beta-Si₃N₄ (0001) (clean surface), surface N atom (bonded to 2 Si, and to C and Mo of the adsorbate; 0.3 Å below the adsorbate-free surface's top heavy atom) beside reacted Mo(CO)6 (split into C5MoO5 (on N and Si) and CO (on N and Si)), surface coverage 0.67 nm⁻²
functional: PBEsol ΔSCF on r²SCAN+rVV10 geometries
remark: its lab check passed, but had no case like this; the surface is metastable, as it has a lower form; other products may be lower
N 1s core-level binding energy (CLBE, from the surface's pre-adsorption vacuum level, aligned to one measured peak): 404.29 eV
N 1s BE shift from the substrate signal: 1.47 eV

SiH₃Cl* → SiH₃* + Cl* elementary reaction on Si-terminated TaSi₂ ((101̄2) facet) with an Cl precoverage of 9.2 per nm², simulation cell of 1.53 nm² in the surface plane
functional: harmonic transition-state theory on RPBE//rev-vdW-DF2
remark: the surface itself rearranges; the layer rearranges into a higher form than its reference, and a lower one may exist; an adsorbed state may be short-lived; the layer has a lower arrangement that the search missed; the barrier may be too high, as the path starts above the reactants' lowest state; counts from the reactant's rearranged layer; the top may be too high, as its layer is in a higher form than the reactant's; may include a further rebuilding of the surface; the layer is metastable
lg(k_rev/s⁻¹) at 300 °C, site-normalised, unit coverages: 2.4

atomic H on the TiN(100) surface, 1.4 H atoms/nm², most stable site
functional: RPBE on rescaled rev-vdW-DF2 geometries
remark: the same calculation in rev-vdW-DF2 missed its lab check on pure metals; run without spin, though it may be magnetic
hydrogen adsorption energy E_ads referenced to gas-phase 1/2 H₂ (negative values are exothermic): 0.42 eV

outward diffusion of S on Si-terminated TiSi₂ (C49) (021), axes a < c < b, 1.2 S atoms/nm², from its most stable site 2.37 to 4.73 Å deep to that up to 2.37 Å deep
functional: RPBE on rescaled rev-vdW-DF2 geometries
remark: not checked against measurements; the real surface would probably be partly covered by its own adatoms; metastable, as a structure with a displaced host atom lies over 1 eV lower
overall ΔE‡ (no ZPE correction): 0.93 eV

Si(100)-(2×1) with Cl-saturated dimers (1 Cl on each dimer Si), one impact of a neutral 75 eV Ar atom, polar angle 0°, aim 0.1 Å from highest Si, trajectory clearing Cl at 1.9 Å above the top by 0.75 Å and Si at the top by 0.10 Å, T_slab = 0 K, depth origin at the host's highest atom, positive downward
functional: r²SCAN molecular dynamics
remark: one trajectory, not a mean
kinetic energy (KE) of the bombarding particle after 0.7 fs: 75.01 eV
kinetic energy (KE) of the bombarding particle after 4.1 fs: 74.93 eV
kinetic energy (KE) of the bombarding particle after 7.5 fs: 73.90 eV
kinetic energy (KE) of the bombarding particle after 11 fs: 67.54 eV
kinetic energy (KE) of the bombarding particle after 14.8 fs: 47.07 eV
kinetic energy (KE) of the bombarding particle after 15.7 fs: 41.59 eV

reaction Hf(N(CH3)2)3Cp(g) + SiH3N(CH3)2(g) → HfSi(s) + CH3NCH2(g) + 4 C2H4(g) + 3 HCN(g) + 4 H2(g)
functional: RPBE//rev-vdW-DF2
remark: this method missed its lab check, putting depositions too far uphill
ΔE_elec of reaction: 7.53 eV
reaction free energy at 200 °C with each gas at 1 bar: -0.49 eV
reaction free energy at 300 °C with each gas at 1 bar: -1.92 eV
reaction free energy at 400 °C with each gas at 1 bar: -3.35 eV

the second intermediate in the aqueous cleavage of the Ge-Ge bond of Ge(GeH3)(OH)F-GeH3 (a cluster model of germanium) by F⁻, 3 further explicit waters, etchant at 1 mol/L, associative path; at this point: with the bond broken and a new group on the center
functional: B3LYP-D4/C-PCM
length of the Ge–Ge bond to the leaving group: 4.387 Å

interstitial H in amorphous Ga-Sn-O with an Ga/Sn atomic ratio of 1/1
functional: HISS
remark: a learned potential made the glass; not checked against measurements; only 5 of 12 sites gave a value
σ(E_m,min) over sites, metal-bound H → OH, q = -1: 0.30 eV

Si₀.₅Ge₀.₅(100)-(2×1) with one H per dimer atom plus 13.1 additional O per nm², recoil ejection of SiO2(OH)2 from the surface, kick along the outward normal to the group SiO2(OH)2 as a whole with ligands that it shared with its neighbours, which has 1 O-Ge and 1 O-Si bonds to the surface and whose Si lies 1.80 Å below the highest atom, 1.22 nm² cell at 0 K, one trajectory after a recoil of 12.43 eV, the departing fragment being the kicked atoms with any ligands that hung on them, less any that have broken away
functional: r²SCAN molecular dynamics
remark: may be off, as the trajectory didn't conserve energy well
height gained by the departing fragment at t = 11.8 fs: 0.57 Å
height gained by the departing fragment at t = 23.8 fs: 1.04 Å
height gained by the departing fragment at t = 40.3 fs: 1.51 Å
height gained by the departing fragment at t = 65.54 fs: 2.00 Å
height gained by the departing fragment at t = 112.96 fs: 2.50 Å
height gained by the departing fragment at t = 164.82 fs: 3.34 Å

Σ5 (310) symmetric tilt grain boundary about [001] in f.c.c. Ag, 0 K tensile test normal to the GB at fixed cross section, bicrystal model with 40 sites, 4.1 Å smallest width and 13 Å GB spacing, plane waves up to 450 eV, elongation relative to the clean bicrystal, tension positive
functional: RPBE
remark: not fully relaxed
stress along the loading direction at 18% strain: 4.1 GPa
stress along the loading direction at 21% strain: 4.1 GPa

hexagonal GaN, Mg_Ga–As_N center, minimum-energy configuration at every charge state
functional: HSE
remark: not checked against measurements
formation energy change ΔE_form of the defect in charge state 0 for a -1.5% hydrostatic change in cell volume: 348 meV
formation energy change ΔE_form of the defect in charge state 0 for a +1.5% hydrostatic change in cell volume: -342 meV
change in defect formation energy at -2% biaxial strain in the (001) plane for charge state 0: 966 meV
change in defect formation energy at +2% biaxial strain in the (001) plane for charge state 0: -932 meV
ΔE_f (q = 0) at -1% strain under uniaxial stress along [100]: 160 meV
ΔE_f (q = 0) at +1% strain under uniaxial stress along [100]: -163 meV

gaseous Ti(OMe)3(OSiMe3)⁺, doublet, cation of: trimethoxo(trimethylsiloxo)titanium
functional: ωB97X-D3(BJ)
shortest center-to-ligand Ti-O distance: 1.746 Å
longest center-to-ligand Ti–O distance: 1.913 Å
O-Ti-O bond angle (min.): 104 deg
max. bond angle O-Ti-O: 112 deg

I adatom defect in free-standing monolayer MoTe₂ (2H phase)
functional: HSE
remark: such sites, shapes and spins missed their lab check
μ_spin, net, at charge +1: 0.0 μ_B
I–Te bond length to the nearest neighbor (q = +1): 2.73 Å
vertical distance of I above the outermost atomic plane, charge +1: 2.43 Å
Bader partial charge on the I atom, cell charge +1: -0.17 e
μ_spin, net, at charge 0: 1 μ_B
I–Te bond length to the nearest neighbor (q = 0): 3.08 Å

monoclinic HfO₂(001) after fluorination, with 7.6 F atoms/nm² in bridge sites, O atom (bonded to C, and to Hf of the surface) of intact adsorbed CO2, surface coverage 0.95 nm⁻²
functional: HSE06 ΔSCF on r²SCAN+rVV10 geometries
remark: not checked against measurements; one of several forms of this termination; the surface is metastable, as it has a lower form
O 1s core-level shift (CLS) from the line of O bound to C in gas-phase CO₂: -0.29 eV

(101)-oriented α-cristobalite SiO₂ with 4.9 single surface silanol groups per square nanometer, etch step (*NH)SiF2(CH3) + H2O(g) → *NH2 + SiF2(CH3)(OH)(g) (H2O breaking the last Si-N back bond), periodic slab with a lateral area of 1.63 nm²
functional: rev-vdW-DF2//r²SCAN+rVV10
remark: r2SCAN+rVV10 missed its lab check on barriers
activation energy from the adsorbed state: 1.15 eV
transition-state energy relative to the separated reactants: 0.51 eV
backward barrier from the surface-bound products: 1.16 eV

a-InGaZnO (In:Ga:Zn = 1:2:1), Ga atom (bonded to 4 O; 3.24 Å from the defect) at an O vacancy holding two H (charge 0; as two H on metals; the missing O was bonded to 1 In, 1 Ga and 1 Zn; nearest metals Zn at 1.8 Å, Ga at 2.1 Å, In at 2.6 Å, Ga at 3.1 Å and Ga at 3.2 Å)
functional: r²SCAN
remark: such values missed their lab check; a learned potential made the glass
gallium-71 quadrupolar coupling C_Q: -8.6 MHz
electric field gradient asymmetry parameter: 0.76

a-InGaZnO (In:Ga:Zn = 2:3:1), O atom (bonded to 1 In, 1 Ga and 1 Zn; 3.30 Å from the defect) at an O vacancy (charge 0; the missing O was bonded to 1 In, 1 Ga and 2 Zn; nearest metals Ga at 1.3 Å, Zn at 1.8 Å, Zn at 1.9 Å, In at 2.4 Å and In at 3.3 Å)
functional: HSE06 on r²SCAN geometries
remark: such values missed their lab check; a learned potential made the glass
¹⁷O quadrupole coupling C_Q (eQV_zz/h): 4.96 MHz

Ga1 In1 O4 Zn1, oxygen recoil atom, layered, Ga/Zn ordering, b < a < c, PKA with 2 Ga and 2 Zn nearest neighbours, 182 atoms at 0 K, fired in the [0.08 1 0.03] direction, 40° from the closest bond, track passing 0.6 Å from the O atom 3.2 Å ahead
functional: r²SCAN molecular dynamics
max. PKA displacement (E_PKA = 11.9 eV): 2.20 Å
max. PKA displacement (E_PKA = 14.3 eV): 2.33 Å

sulfur-doped 2H-MoSe₂ (P63/mmc) at a doping concentration of 2.0×10²¹ cm⁻³ (6.25% of Se sites), layered bulk crystal, periodic neutral dopants, pristine r2SCAN+rVV10 cell, no SOC
functional: HSE06 on r²SCAN+rVV10 geometries
remark: not checked against measurements
E_V(doped) − E_V(undoped) with the host cores aligned: 0.012 eV
Bloch spectral weight of the VB edge: 100 %
projection of the VBM state onto S: 2.3 %
ΔE_CBM (doped minus undoped, host cores aligned): 0.017 eV
unfolded weight at the conduction band edge E_c: 95 %
fraction of the conduction band edge state on sulfur: 1.0 %

monoclinic ZrO₂, Sr_Zr–N_O center, minimum-energy configuration at every charge state
functional: r²SCAN
remark: not checked against measurements
(3+/2+) thermodynamic transition level above the valence band edge: 0.60 eV
pressure coefficient of the (+3/+2) charge transition level with respect to the valence band edge: 18 meV/GPa
d(E_C − E_T)/dp, +3/+2 level: -17 meV/GPa

cassiterite (SnO₂), Os_Sn defect, total magnetic moment 0 μB for q = +2 and 1 μB for q = +1, metastable configuration at q = +1
functional: r²SCAN + one-dimensional multiphonon theory with HSE06 coupling
remark: other routes probably dominate; depends on where the coupling is taken; such values missed their lab check badly, and real capture can be far faster
electron-capture cross section of the +2 charge state at 300 K, direct multiphonon process: 5.5e-19 cm²

reaction Ru(Me-amd)2(CO)2* + O* → Ru(Me-amd)(CO)2* + CH3NC(CH3)(O)NCH3* on Ru(0001) precovered with 7.5 O per nm², 1.59 nm² cell, Me-amd: N,N'-dimethylacetamidinate
functional: optB88-vdW//rev-vdW-DF2
remark: the same calculation in rev-vdW-DF2 missed its lab check on clean surfaces' barriers; the barrier may be far too high, as the path may not begin at the reactant's lowest pose; the barrier may be too low, as DFT didn't follow the whole path; a lower path may have been missed; only an estimate, as no saddle converged
transition-state energy relative to the separately adsorbed reactants: 4.04 eV

amorphous Ga-Zn oxide (Ga:Zn = 5:1), O atom (bonded to 2 Ga and 1 Zn; 3.70 Å from the defect) at an O vacancy holding two H (charge +2; as one H on metal and a hydroxyl; the missing O was bonded to 3 Ga; nearest metals Ga at 1.6 Å, Ga at 2.6 Å, Ga at 3.0 Å, Ga at 3.3 Å and Ga at 3.3 Å)
functional: r²SCAN
remark: not checked against measurements; a learned potential made the glass; without the cell's charged background, about 0.2 eV higher per unit of positive charge; with the core hole its sign may differ
O 1s binding energy shift in the initial-state approximation, relative to the O mean in the pristine film: 0.47 eV
initial-state O 1s core-level binding energy shift relative to the same atom in the defect-free structure: 0.20 eV

Cu (space group Fm3̄m, No. 225), substitutional W-W pair on Cu sites, cell with 108 lattice sites, actual separation 4.42 Å, nominal site separation 4.37 Å, 2 mutual host neighbours
functional: PBEsol on rescaled r²SCAN geometries
remark: the same calculation in r2SCAN missed its lab check on indium's pairs in Cu and Ag; the interaction reaches far, so further shells and periodic images may matter
pair binding energy (positive when binding is favorable): 0.201 eV

H-covered AlN(0001̄), reaction AlCH3(g) → AlCH3* (adsorption of a growth species), H atop 3 of 4 outermost atoms, 1.00 nm² lateral cell
functional: rev-vdW-DF2//r²SCAN+rVV10
remark: not checked against measurements; includes a rearrangement of the surface
E_ads (negative = bound): -1.50 eV

diamond-cubic Ge, V_Ge–S_Ge center, at the measured lattice, charge +1, spin 1/2, about Cs symmetry, nucleus: Ge with 3 Ge at 2.46 to 2.48 Å, with the most spin
functional: PBEsol on HSE06 geometries
remark: probably depends on the cell's size; sensitive to the k-mesh
spin density integrated over the atom's Voronoi cell: 0.203 electrons

reaction Al(N(CH3)2)2(hfac)* → Al(N(CH3)2)(hfac)* + N(CH3)2* on Al/Cu-terminated η2-CuAl(001) (axes b < c < a), hfac: hexafluoroacetylacetonate
functional: harmonic transition-state theory on rev-vdW-DF2
remark: this method missed its lab check on barriers
log10(k_f/s⁻¹) at 200 °C: 6.2
log10(k_f/s⁻¹) at 300 °C: 7.3
log10(k_f/s⁻¹) at 400 °C: 8.1
lg(k_rev/s⁻¹) at 300 °C, site-normalised, unit coverages: 5.6
log10 of the reactive sticking coefficient at 300 °C: 0.0

ordered Hf₀.₅Zr₀.₅O₂ (space group Pc, No. 7), W_Hf–Ga_Hf center, ordered alloy, ground-state structure in each charge state
functional: HSE
remark: the supercell may bias an open shell's anisotropy; not checked against measurements
(+1/0) charge transition level above the VBM at -1.5% hydrostatic volume change: 3.346 eV
(+1/0) charge transition level above the VBM at +1.5% hydrostatic volume change: 3.343 eV
CTL (+1/0) referenced to the valence band edge, -2% in-plane biaxial strain on (001): 3.329 eV
(+1/0) charge transition level above the VBM at -1% strain under uniaxial stress along [100]: 3.294 eV
(+1/0) charge transition level above the VBM at +1% strain under uniaxial stress along [100]: 3.384 eV

ceria (CeO2) (space group Fm-3m), K on Ce's site
functional: r²SCAN
nearest-neighbor K-O distance (charge state +1): 2.56 Å
K off-site displacement, q = +1: 0.20 Å
nearest-neighbor K-O distance (charge state -1): 2.52 Å
K off-site displacement, q = -1: 0.09 Å
nearest-neighbor K-O distance (charge state -3): 2.56 Å
K off-site displacement, q = -3: 0.00 Å

a-InGaZnO (In:Ga:Zn = 2:1:1), Zn atom (bonded to 3 O; to 4 O without the defect; 1.57 Å from the defect) at an O vacancy with one H 3.1 Å away (charge -1; as H on metal; the missing O was bonded to 1 Ga and 2 Zn; the metals nearest to the vacant site are Zn at 1.6 Å, Ga at 1.6 Å, Zn at 2.2 Å, Zn at 2.6 Å and In at 3.3 Å)
functional: LAK on r²SCAN geometries
remark: such values missed their lab check; a learned potential made the glass; the structure isn't a minimum in HSE06; it may ionize in a larger cell; metals trap two of the electrons, and in HSE06 such forms are almost never as stable as charge +1
C_Q(⁶⁷Zn): 30.3 MHz

3-atom Bi nucleus on an Al(111) substrate, lowest-lying isomer found, unreacted with the support
functional: r²SCAN+rVV10
remark: this method missed its lab check
E_b = [n E_adatom/slab − E_cluster/slab − (n − 1) E_slab]/n: -0.12 eV
detachment energy of one atom to an isolated adatom: -0.16 eV
E_b = (E_slab + n E_atom − E_cluster/slab)/n: 2.73 eV

the aqueous cleavage of the Si-Si bond of SiF3-SiH2CH3 (a cluster model of carbon-doped silicon) by water, 3 further explicit waters, in pure water, an alternative to the lowest path found, associative path
functional: r²SCAN-D4/SMD//B3LYP-D4
remark: this method missed its lab check; a structure keeps a stray imaginary mode
Gibbs energy of activation at 25 °C taken as the largest increase from the reactants or any preceding minimum: 108.3 kJ/mol